Computed values

Calculations on ordered CoW0.5Mo0.5O4 [C2/m] with DFT-r2SCAN yield a magnetization M of 0.50 μB/atom.